Task: estimate the r2SCAN+SOC result for ZrTi5NbBi (Amm2, No. 38) (remark: doubtful: the cell and its end members may not have kept one structure).
Answer: ΔE_mix vs. Amm2 Ti6NbBi and Amm2 Zr6NbBi 6.075 meV per atom